bare (100) face of W, one impact of a neutral 15 eV He atom, projectile launched perpendicular to the surface, aimed to miss one top-layer tungsten atom by 1.86 Å and another by 1.99 Å, 0 K target, depths taken from the highest host atom, negative above it | r2SCAN molecular dynamics (remark: one trajectory, not a mean) | projectile d<sub>NN</sub> (t = 58.9 fs): 3.69 Å
indium zinc oxide (amorphous, 2 In per 1 Zn), O atom (bonded to 3 In at 2.09 to 2.13 Å), sample 1, generated by quenching, no defect introduced | HSE06 on r2SCAN geometries (remark: such values missed their lab check; a learned potential made the glass) | ¹⁷O quadrupolar coupling constant C_Q: 3.84 MHz
monoclinic indium gallium zinc oxide (P2/m), antisite Zn on the Ga sublattice (Zn<sub>Ga</sub>), Ga and Zn ordered in rows, charge +1, spin 1, about Cs symmetry, nucleus: In with 6 O at 2.16 to 2.23 Å, 4.68 Å from the atom with the most spin | PBEsol on HSE06 geometries (remark: the isotropic part lacks core polarization) | A<sub>iso</sub>(¹¹⁵In): -16.2 MHz | axial hyperfine parameter b for indium-115 (with A∥ = a + 2b): 0.29 MHz
reaction Ni(iPr-amd)2* → Ni(CH3CH(CH2)NC(CH3)NCH(CH3)CH3)(iPr-amd)* + H* on Al/Ni-terminated NiAl(110) precovered with 7.3 CH3 per nm², 1.64 nm² cell, iPr-amd: N,N'-diisopropylacetamidinate | harmonic transition-state theory on RPBE//rev-vdW-DF2 (remark: may be too fast, as any rise to the separated fragments isn't counted) | log10 γ (reaction probability per gas-phase collision with the surface, no blocking by the layer, 300 °C): -36.0
cubic ZnCu<sub>2</sub>Zr (Fm-3m) | RPBE + Boltzmann transport with electron-phonon scattering (remark: the same calculation in r2SCAN missed its lab check) | electron-phonon resistivity ρ<sub>e</sub>-ph at T = 295 K: 21.9 micro-ohm cm | electron mean free path at 295 K, ρλ/ρ<sub>ph</sub>: 7.10 nm
the reaction CCHCO* → CHC* + CO* on Ru(10-15) | optB88-vdW//rev-vdW-DF2 (remark: not checked against measurements) | surface reaction energy ΔE, each adsorbate in its own cell: -1.02 eV
gas-phase dissociative ionization e⁻ + Rh(C5Me5)(cod) → Rh(cod)⁺ + C5Me5 + 2 e⁻, cod: 1,5-cyclooctadiene | ωB97M-V//ωB97X-D3(BJ) (remark: not checked against measurements) | 0 K thermochemical limit for the reaction: 9.91 eV
alpha-cristobalite SiO<sub>2</sub> (101) surface carrying 4.9 × 10¹⁴ single silanols/cm², band of the O-H stretch of hydrogen-bonded OH bonded to Si (2 modes per cell) at the reacting site before the step Hf-O-H* + HfCl4 → Hf-O-HfCl3* + HCl (earlier: HfCl4 binds at O-H and loses Cl as HCl, then H2O replaces the grafted group's Cl with OH, releasing HCl (three times)), 1.6 nm² surface cell | GGA-PBEsol (remark: not checked against measurements) | integrated IR absorption intensity per cell, polarised along the surface normal: 540 km/mol
Pbcn-phase HfO<sub>2</sub> supercell with substitutional doping of 6.25 Ta per 100 cations and 3.12 N per 100 anions, zero stress, one Hf<sub>30</sub>Ta<sub>2</sub>O<sub>62</sub>N<sub>2</sub> special quasirandom structure (SQS) | HSE06 on r2SCAN+rVV10 geometries (remark: not checked against measurements) | energy of the highest filled state with respect to the polar Pca2_1 phase's, with the anions as the alignment reference: 0.01 eV | conduction band minimum relative to that of the polar Pca21 phase (aligned at the anions): 0.18 eV
gas-phase reaction Ti(SiH3)Cl3 → Ti(SiH3)Cl2 + Cl | PBE0-D3(BJ) | enthalpy of bond dissociation at 298 K: 412.4 kJ mol⁻¹ | entropy of reaction, ΔS<sub>rxn</sub> (T = 298 K, P = 1 bar): 159 J/(mol K)
amorphous Zn2SiO4, reaction Si-O + HF → Si-F + H-O of one molecule with one Si-O bond, at one 1.6 Å bond picked for a low transition state, with the attacked Si bonded to 4 O, and the leaving O to 1 Si and 1 Zn at an angle of 109° to the bond | PBE0-D3(BJ) on r2SCAN+rVV10 geometries (remark: the same calculation in r2SCAN+rVV10 missed its lab check on reaction energies; a learned potential made the glass; other bonds change too; the search is unsure in glasses with a metal) | reaction energy relative to the gas-phase molecule and the pristine glass (negative = exothermic): -0.88 eV
aqueous conversion of [B(C2H3O2)(OH)2] (trigonal planar, singlet, ligand bound by 1 carboxyl O) to [B(C2H3O2)(OH)2(H2O)] (tetrahedral, singlet, ligand bound by 1 carboxyl O), balanced by liquid water; ligand, in any protonation state: acetate | r2SCAN-D4/SMD//B3LYP-D4 with no outer waters (remark: not checked against measurements) | change in standard Gibbs free energy at 25 °C: 23.8 kJ mol⁻¹
La-doped polar orthorhombic ZrO<sub>2</sub> (Pca2₁) with La on 6.25% of cation sites and charge-compensating vacancies on 1.56% of O sites, fully relaxed, one Zr<sub>30</sub>La<sub>2</sub>O<sub>63</sub> SQS, lowest unconstrained polarization switching pathway found for 32 f.u. | r2SCAN+rVV10 | volume per cation site at the transition state: 34.67 Å3 | calculated electronic band gap (at the transition state): 4.1 eV
*SiH<sub>3</sub>Cl → *SiH<sub>2</sub>Cl + *H on t-WSi<sub>2</sub>(112) (tetragonal phase, Si-terminated) | rev-vdW-DF2 (remark: the saddle is mainly another motion than the bond's breaking) | Si-H bond length in the transition state (breaking bond): 1.56 Å | absolute value of the transition-state imaginary frequency, frozen slab: 90 cm^-1 | net charge on the adsorbate at the saddle point (Bader partitioning): -0.19 e | ZPE correction to the forward barrier: -0.08 eV
gaseous CuBr2, name: copper dibromide | ωB97X-D3(BJ) | Cu–Br distance (center to ligand): 2.190 Å | Br–Cu–Br valence angle: 180 degrees
splitting of surface-bound OH into adsorbed hydrogen and oxygen atoms on Al-terminated Al<sub>3</sub>Ti(110) | rev-vdW-DF2 | O-H bond length in the transition state (breaking bond): 1.34 Å | absolute value of the transition-state imaginary frequency, frozen slab: 1394 cm^-1 | net charge on the adsorbate at the saddle point (Bader partitioning): -1.50 e | ZPE correction to the forward barrier: -0.18 eV
gaseous RuBr(CO)3, name: bromotricarbonylruthenium | ωB97M-V//ωB97X-D3(BJ) | 2S+1 (ground state): 2
adsorbed HF on the Al-terminated γ-TiAl(110) surface | rev-vdW-DF2 (remark: this method missed its lab check; some starts fell apart, so it may be short-lived) | adsorption energy E<sub>ads</sub> (negative = bound): -0.26 eV
beta-trisilicon tetranitride (P6<sub>3</sub>/m), P interstitial (P<sub>i</sub>) | DD-RSH-CAM (remark: a lower state may be missing; this method missed its lab check) | transition level ε(-/3-) measured from the VBM: 4.98 eV | transition level ε(-/3-) measured down from the CBM: 1.90 eV
cyclo[C(CHCH3)CHCHCHCH] adsorbed on Si-terminated CoSi2(111) precovered with 16.1 Si per nm², 1.49 nm² cell | r2SCAN+rVV10//rev-vdW-DF2 (remark: the same calculation in rev-vdW-DF2 missed its lab check on clean surfaces; the clean surface's cell may differ in width) | ΔΔE_ads vs. clean surface (positive = weaker binding): -0.28 eV
[Ti(OH)<sub>3</sub>(H<sub>2</sub>O)<sub>3</sub>] in aqueous solution, doublet state, octahedral geometry | ωB97M-V/SMD//B3LYP-D4 with no outer waters | HOMO eigenvalue: -7.433 eV | lowest virtual orbital energy ε<sub>L</sub> (possibly a diffuse state): 0.562 eV | continuum solvation energy: -179.2 kJ mol⁻¹ | μ: 8.62 D
GaN:Ge (P6₃mc) with [Ge] = 9.2×10²⁰ cm⁻³ (2.08% of Ga sites), periodic dopants in charge state q = 0, undoped lattice parameters from r2SCAN, w/o SOC | HSE06 on r2SCAN geometries (remark: not checked against measurements) | no. of mobile electrons per dopant atom: 1 | calculated undoped host band gap: 3.197 eV
amorphous In-Ga-Zn oxide (In:Ga:Zn = 1:1:2), O atom (bonded to 2 Ga and 1 Zn; 2.28 Å from the defect) at interstitial H (charge -1; as a hydroxyl; nearest metals Zn at 2.5 Å, In at 2.6 Å, Zn at 2.6 Å, Zn at 2.9 Å and Zn at 3.0 Å) | r²SCAN (remark: not checked against measurements; a learned potential made the glass; it may ionize in a larger cell; metals trap two of the electrons, and in HSE06 such forms are almost never as stable as charge +1; includes a lasting rearrangement of the glass; without the cell's charged background, about 0.2 eV higher per unit of positive charge; with the core hole its sign may differ) | O 1s XPS binding energy shift (initial-state approximation) referenced to the mean of all O sites in the defect-free film: 0.25 eV | initial-state chemical shift of the O 1s XPS binding energy from the same atom's defect-free value: 0.12 eV
one Co atom adsorbed on 2% biaxially tensile-strained free-standing pristine monolayer 1H-WSe<sub>2</sub>, transition state for permeation through the layer | r2SCAN+rVV10 | deformation energy of the sheet: 2.97 eV
single Cu adatom on a 1-ML pseudomorphic Ru overlayer on Mo(110) | r2SCAN+rVV10 (remark: the added element's arrangement is assumed) | closest Ru separation at the energetically most favourable adsorption site: 2.46 Å | vertical distance above the outermost atom of the clean surface, at the minimum-energy site: 1.54 Å | Bader charge at the preferred adsorption site: -0.02 e | adatom spin moment magnitude (Hirshfeld) at the preferred adsorption site: 0.00 Bohr magnetons
amorphous oxide with a metal composition of In:Ga:Zn = 4:2:3, In atom (bonded to 4 O and 1 H; to 5 O without the defect; 2.06 Å from the defect) at an O vacancy holding one H (charge -1; as H on metal; the missing O was bonded to 2 In and 2 Zn; nearest metals Zn at 1.8 Å, Zn at 1.9 Å, In at 2.1 Å, In at 2.5 Å and Zn at 3.6 Å) | HSE06 on r2SCAN geometries (remark: such values missed their lab check, which had only other elements; a learned potential made the glass; it may ionize in a larger cell; metals trap two of the electrons, and in HSE06 such forms are almost never as stable as charge +1; the sign means little, as η is near 1) | nuclear quadrupole interaction constant C_Q(¹¹⁵In): 383 MHz
gaseous RhO3⁺, cation of: rhodium trioxide | ωB97M-V//ωB97X-D3(BJ) (remark: a ground state's spin is unsure; spin-contaminated) | 2S+1 (ground state): 3
second intermediate in the aqueous cleavage of the Si-N bond of Si(NH2)2F-NHSiH3 (a cluster model of silicon nitride) by F⁻, 3 further explicit waters, etchant at 1 mol/L, associative path; at this point: adduct | B3LYP-D4/C-PCM | length of the Si–N bond to the leaving group: 1.740 Å | Si–O distance to the incoming group: 1.664 Å | new bond–leaving group bond angle: 117 degrees
hydroxylated monoclinic ZrO2(-111), with 4.5 bridging OH per nm², reaction O-H* + Ru(tmm)(CO)3 → O-Ru(CO)3(tmm·H)* (Ru(tmm)(CO)3 = tricarbonyl(trimethylenemethane)ruthenium) at a full inhibitor layer of acetylacetone (enol) (bound by Hacac + OH* → C5H7O2* + H2O; 3.0 per nm²), less one molecule per cell,, 1.33 nm² cell | rev-vdW-DF2//r2SCAN+rVV10 (remark: not checked against measurements; the reference layer relaxed to a lower form) | apparent activation energy relative to the separated reactants: 1.17 eV | activation barrier from the adsorbed state: 1.66 eV | inhibitor-induced shift in transition-state energy (inhibited minus uninhibited surface, each at its best site): 0.78 eV | reaction energy from the separated reactants to the adsorbed products: 0.50 eV
otherwise H-passivated Si(001)-2×1 surface, reaction C2H2(g) → C2H2* (addition to dangling bonds; one C atom bonds to each site) at the two atoms of one dimer (bare Ge and bare Ge), 2.36 nm² supercell | ωB97M-V//r2SCAN+rVV10 with a CCSD(T) cluster correction (remark: not checked against measurements) | ΔE<sub>ads</sub> before reaction (negative if bound): -0.46 eV | overall reaction energy, from the separated reactants to the product: -2.13 eV
cubic magnesia (Fm-3m), Nb-for-Mg substitution (Nb<sub>Mg</sub>), neutral defect with 3 unpaired electrons, concentration 1 × 10²⁰ cm⁻³ | r2SCAN + T-matrix and Boltzmann transport (remark: this method missed its lab check; leaves out scattering by the defect's spin or reorientation) | lattice thermal conductivity (LTC) at T = 200 K: 58.1 W m⁻¹ K⁻¹ | lattice thermal conductivity (LTC) at T = 400 K: 30.6 W m⁻¹ K⁻¹ | lattice thermal conductivity (LTC) at T = 600 K: 20.4 W m⁻¹ K⁻¹
electron-impact production of Cl⁺ from gaseous MgCl with neutral Mg and 2 free electrons in the final state | CCSD(T)//ωB97X-D3(BJ) (remark: not checked against measurements) | 0 K thermochemical limit for the reaction: 16.10 eV